DFT results

Crystal & Symmetry & Case & Functional & Remark & Result \\
\hline
DyCd2 & P6/mmm & - & phonons alone in r2SCAN, at 300 K & - & electron mean free path λ at room temperature (r2SCAN, with any SOC correction) 4.7 nm; ρ_ph(300 K) from r2SCAN with any SOC correction 29.03 μΩ-cm \\
Mg4In2N & I41/amd & - & DFT-r2SCAN & - & calculated density 4.45 g cm⁻³; E_compound − E_competing phases 14 meV atom⁻¹; crystal binding energy relative to isolated atoms 2.75 eV per atom; density of states at the Fermi energy 0.13 per eV per atom \\
ScHf2N3 & Immm & - & DFT-r2SCAN & - & lowest plasma energy E_p over electric-field directions 6.79 eV; ω_p,mid/ω_p,max (principal values) 0.98; fraction of incident solar radiation absorbed by a flat surface 16 %; visible light transmission (VLT) at 10 nm film thickness 80 %; −Re(ε)/Im(ε) at a wavelength of 633 nm 8.41; reflectivity at 633 nm 94 % \\
Si5O(PO4)6(10-10) surface & R-3 & - & r2SCAN+rVV10 & perhaps lowered by a distortion & surface energy σ 1.39 J/m2 \\
Li2HgGeO4 & I-42m & - & DFT-r2SCAN & - & calculated density 6.20 g cm⁻³; E_compound − E_competing phases 20 meV atom⁻¹; crystal binding energy relative to isolated atoms 4.04 eV per atom \\
FeCo7 & Im-3m & - & revTPSS & - & formation energy from the elements 0.03 eV per atom \\
MoRu2 & Cmcm & - & Meep, on r2SCAN & - & contrast of the reticle's dense line/space pattern 90.8 %; mask's best-focus shift between two pitches 14.4 nm \\
CuGeAsSe & R3m & - & Boltzmann equation in the hybrid HSE06 & - & fractional contribution of the wave-like channel to κ_ph at room temperature (BTE, HSE06 force constants) 0.65 %; avg. phonon linewidth/frequency (300 K, BTE, HSE06) 1.90 % \\
Ba2W3O10(11-1) surface & C2/m & - & r2SCAN+rVV10 & - & surface energy σ 1.04 J/m2 \\
La3In5O12 & Ia-3d & - & DD-r2SCANH with spin-orbit coupling & - & DD-r²SCANH direct–fundamental gap difference E_g,dir − E_g 0.00 eV \\
Cu2CdSnTe2Se2 & Fmm2 & - & Boltzmann equation in r2SCAN & - & wave-like tunneling fraction of the lattice thermal conductivity at room temperature from the Boltzmann transport equation with r2SCAN 2.26 %; mean relative phonon linewidth at room temperature (BTE, r2SCAN) 3.14 % \\
LaSbS3 & Pnma & - & r2SCAN+rVV10 & - & total magnetic moment per atom 0.00 μ_B/atom \\
ordered Hf0.5Zr2.5N2 & C2/m & - & r2SCAN, intrinsic part, bands filled at 300 K & - & SHC for spin along the spin-current direction (r2SCAN) 122 ħ/e S/cm; spin-Hall conductivity (SHC) at the r²SCAN level -148 ħ/e S/cm \\
orthorhombic SrZrO3(101) surface & Pnma & - & DFT-r2SCAN & - & surface energy σ 1.26 J/m2 \\
ZrAuGa(10-13) surface & P-6m2 & - & DFT-r2SCAN & - & surface energy σ 1.63 J/m2 \\
AgGaTeSe & Cc & - & G₀W₀@r2SCAN (with r2SCAN's spin-orbit coupling added) & - & calculated E_g,dir − E_g (G0W0+SOC) 0.00 eV \\
Ba2ZnAs2 & Ibam & start: r²SCAN & G₀W₀@r2SCAN & - & lowest direct E_g^QP (G0W0 from r2SCAN) 1.53 eV; difference between the direct and fundamental band gaps (G0W0 from r2SCAN) 0.15 eV \\
Ni4TiGeO8 & F-43m & - & r2SCAN+U & - & thermal-conductivity-weighted median phonon mean free path Λ_50 at room temperature (Boltzmann transport, r2SCAN with Hubbard U) 131.2 nm; relative weight of four-phonon processes in the scattering of heat-conducting phonons at room temperature (r2SCAN+U Boltzmann transport) 3.0 % \\
Hf2(CN2)N2 & P-3m1 & - & DFT-r2SCAN & - & electron band mass 0.89 m_e \\
PtAu3Ga2 & P4/mmm & - & DFT-r2SCAN & - & formation energy from the elements -0.18 eV per atom \\
V8GaC4 & C2/m & - & DFT-r2SCAN & - & calculated density 6.03 g cm⁻³; E_compound − E_competing phases 41 meV atom⁻¹; crystal binding energy relative to isolated atoms 5.97 eV per atom; density of states at the Fermi energy 0.69 per eV per atom \\
Sc5MgIn3 & P63/mcm & - & DFT-PBEsol & - & formation energy from the elements -0.42 eV per atom \\
Sc3Sb2Se & Immm & (010) surface & DFT-r2SCAN & - & surface energy σ 0.54 J/m2 \\
GeSe2 & P42/nmc & - & r2SCAN+rVV10 & - & K_0 32 GPa \\
Ba3Ti3O6(BO3)2 & P-62m & - & DD-RSH-CAM with spin-orbit coupling & - & calculated band gap E_g 5.07 eV \\
β-Ga2Se3 & - & - & TASK & - & calculated difference between the minimum direct gap and the fundamental gap with the TASK functional 0.00 eV \\
SrSnGeO5 & P-1 & - & DFT-r2SCAN & without LO-TO splitting & highest phonon wavenumber at q = 0 (without LO–TO splitting) 828 1/cm \\
Sc4GeTe3(010) surface & Cmmm & - & DFT-r2SCAN & - & surface energy σ 0.53 J/m2 \\
TiMnGa2 & P4/mmm & - & DFT-r2SCAN & - & calculated density 6.79 g cm⁻³; E_compound − E_competing phases 37 meV atom⁻¹; crystal binding energy relative to isolated atoms 3.76 eV per atom; density of states at the Fermi energy 0.61 per eV per atom \\
Zn2SiSe4 & I-4 & temperature: 600, bands: hse06, carriers: holes, doping: 19 & perturbation theory (r2SCAN) & - & electronic relative permittivity ε_el provided to AMSET 6.6 \\
carlfriesite (CaTe3O8) & - & temperature: 300 & DFT-HSE06 & - & lattice thermal conductivity (LTC) along the highest-LTC direction, HSE06-BTE, 300 K 6.02 W/mK; κ_L,avg (300 K, isotopically pure, BTE, HSE06) 4.11 W/mK; proportion of heat-carrying phonon scattering due to 4-phonon interactions at room temperature (Peierls-Boltzmann equation, HSE06 hybrid functional) 4.1 %; HSE06 BTE mean free path Λ_50 at 50% thermal conductivity accumulation at room temperature 31.2 nm; κ_ph(300 K) along a from HSE06 Boltzmann transport calculations 3.58 W/mK; κ_L along b at room temperature (BTE, HSE06) 2.63 W/mK \\
GaTaN2 & P63/mmc & - & DFT-r2SCAN & - & formation energy from the elements -0.70 eV per atom \\